First-principles data

DD-PBE0 on HSE06 geometries gives Cd on Si's site in 4H-SiC [P63mc] (4H polytype, charge +1, spin 3/2, on the hexagonal site of Si, about C3v symmetry, nucleus: Si with 4 C at 1.86 to 1.88 Å, 1.86 Å from the atom with the most spin, mean of 3 alike, the higher in isotropic coupling's size of 2 such) a ∫(ρ↑ − ρ↓) dV over the atom's Voronoi cell of 0.008 electrons.

HSE06 predicts that a defect pair of carbon on the oxygen site and yttrium on the hafnium site in orthorhombic HfO₂ [Pca2₁] (charge 0, spin 1/2, on the O site with 4 Hf at a mean 2.18 Å, about C1 symmetry, nucleus: Hf with 7 O at 1.99 to 2.26 Å, 4.54 Å from the atom with the most spin) (remark: the electron may be partly the host's own) has a ∫(ρ↑ − ρ↓) dV over the atom's Voronoi cell of 0.004 electrons and a d contribution to the site's PAW-sphere spin magnetisation of 0.004 electrons.

DD-PBE0 on HSE06 geometries gives Au on Si's site next to Bi on Si's site in diamond cubic Si [Fd-3m] (charge +1, spin 3/2, about C3v symmetry, nucleus: Si with 4 Si at 2.35 to 2.36 Å, 5.92 Å from the atom with the most spin, mean of 6 alike) (remark: the ground state is unsure) a ∫(ρ↑ − ρ↓) dV over the atom's Voronoi cell of 0.032 electrons.

DD-PBE0 on HSE06 geometries predicts that cobalt on the zirconium site in m-ZrO₂ (charge 0, spin 5/2, about C1 symmetry, nucleus: Zr with 7 O at 2.05 to 2.26 Å, 3.8 Å from the atom with the most spin) has a ∫(ρ↑ − ρ↓) dV over the atom's Voronoi cell of 0.011 electrons.